- Cd5ZnSSe5 (Pm): HSE03 calculated largest energy gap near the Fermi level 1.310 eV, calculated HOMO-LUMO energy gap ΔE_HL 1.310 eV